Simulation summary

alpha-SrSiO3 (C2/c), Br substituting for O (site 4 of 5), 1 in 18 by WC -> total spin magnetic moment of the cell 1 Bohr magnetons, maximum site-projected spin moment 0.469 Bohr magnetons
Pd8TeS (P-4, No. 81) by GGA-PBEsol -> polycrystalline longitudinal sound velocity 4.554 km s⁻¹, speed of sound (shear waves, polycrystal) 1.987 km s⁻¹, elastic-constant Debye temperature TD 267.8 K
TaRu3, (0001)-oriented film, approx. thickness 9 Å, Al instead of the outermost Ru by GGA-PBEsol -> average DOS within approximately ±0.2 eV of the Fermi level 0.828 states/eV per atom
(010)-oriented KAuCl2 surface (C2/m, No. 12), thickness t = 14.8 Å by HISS (remark: doubtful: it includes the strain energy of another functional's geometry) -> surface energy γ 0.10 J m⁻²
Cd2HgS3 (Cm), Cu substituting for Cd (site 4 of 4), 1 in 12 by PBEsol+D3 -> computed maximum bandgap in the neighbourhood of the Fermi energy 0.500 eV, computed energy gap between occupied and unoccupied states 0.000 eV
SrRhZn (P4/nmm) by TM (remark: doubtful: it includes the strain energy of another functional's geometry) -> E_form -0.28 eV per atom
Zn5SSe2Te2 (I-4m2, No. 119) by Stillinger-Weber (force field) -> Hill shear modulus 32.41 GPa, isotropic Young's modulus in the Voigt–Reuss–Hill (VRH) scheme 85.75 GPa, elastic modulus C11 142.7 GPa, elastic modulus C12 51.64 GPa, elastic modulus C13 61.00 GPa, elastic modulus C33 100.6 GPa
LiCr2IO6 (R3, No. 146) by vdW-DF-cx -> maximum site-projected spin moment 2.682 Bohr magnetons